Calculated properties

C$_2$Hf$_3$S$_2$Zr (space group P3m1, no. 156); GGA-PBEsol; V/N 14.6 Å³/atom
Ti2W2CN (space group Imm2); HSE; formation enthalpy -0.56 eV atom⁻¹
TaAu (space group P4/nmm), 4 + 4 superlattice; GGA-PBEsol; V/N 17.3 Å³/atom
Ge$_3$O$_8$Sn (space group Cmmm, no. 65); HSE; calculated energy gap 3.22 eV
CoInNi$_2$Sb (space group P3m1, no. 156); PET-OMat-S (machine-learned potential); K$_0$ 125 GPa
Ga$_2$Pt$_3$Zn (space group P4/mmm, no. 123); GGA-PBEsol; formation enthalpy -0.53 eV atom⁻¹
trigonal F$_6$Li$_2$Zr; HSE; calculated minimum direct energy gap 9.138 eV
Al$_4$YZn (space group P-3m1, no. 164); GGA-PBEsol; lowest zone-centre optic mode frequency (negative when imaginary) -30.62 cm-1
Cu$_2$W$_3$ (space group I4/mmm, no. 139); rVV10; formation enthalpy 0.33 eV atom⁻¹
Al$_2$Cr (space group P6/mmm, no. 191); HISS (remark: doubtful: the run may have ended in a false, metastable or unconverged electronic or spin state); lowest zone-centre optic mode frequency (negative when imaginary) -151.2 cm-1
Co$_8$N (space group Fm-3m, no. 225); r²SCAN (remark: without LO-TO splitting); maximum zone-center phonon frequency (no LO-TO splitting) 507 cm-1
Al2Ag2Se3S (space group Cm), at 2 GPa; GGA-PBEsol (remark: doubtful); static k value 20.0